First-principles data

aqueous oxidation of the Si-H bond of SiH-H on an edge of a ten-atom cage cut from silicon and capped with H, as on a (100) face (a cluster model of silicon) by peracetic acid, 3 additional H2O treated explicitly, etchant at 1 mol dm⁻³, oxidation in one elementary step as an alternative to the lowest route found by r²SCAN-D4/SMD//B3LYP-D4 (remark: this method missed its lab check) → ΔG‡(25 °C, largest rise from reactants or any earlier minimum) 74.6 kJ/mol
Si–Si bond breaking by F⁻ attack on SiH2F-SiH3 in water (cluster model for Si), 3 additional explicit water molecules, 1 M etchant, associative pathway, not the lowest path found by DLPNO-CCSD(T)/CBS//B3LYP-D4 plus ωB97M-V/SMD solvation (remark: this method missed its lab check; rough, as a constrained structure stands in for a saddle) → ΔG‡(25 °C, largest rise from reactants or any earlier minimum) 68.2 kJ/mol